Task: estimate the DFT-r2SCAN result for CuBa2Te3 (P-4m2, No. 115).
Answer: D_calc 5.39 g/cm³, energy relative to competing phases 188 meV per atom, E_coh per atom 3.72 eV per atom and DOS at EF 0.93 per eV per atom

Task: estimate the DFT-r2SCAN result for Cr2La2B3 (R-3m, No. 166).
Answer: D_calc 5.84 g/cm³, energy relative to competing phases 142 meV per atom, E_coh per atom 4.98 eV per atom and DOS at EF 0.36 per eV per atom

Task: estimate the DFT-r2SCAN result for VTiTbN4 (Cmc2_1, No. 36).
Answer: D_calc 6.93 g/cm³, energy relative to competing phases 104 meV per atom and DOS at EF 0.07 per eV per atom

Q: What does DFT-r2SCAN give for PdVGe (I-4m2, No. 119)?
A: The D_calc is 7.47 g/cm³, the energy relative to competing phases is 277 meV per atom, the E_coh per atom is 4.41 eV per atom and the DOS at EF is 0.55 per eV per atom.